Simulation summary

crystal; space group; case; theory; adsorption energy of C by r2SCAN [eV]; adsorption energy of O by r2SCAN [eV]; adsorption energy of C less that of O by r2SCAN [eV]
TiRu4Si3; Im-3m; (110) surface, slab: large; r2SCAN meta-GGA; 1.99; -0.95; 2.93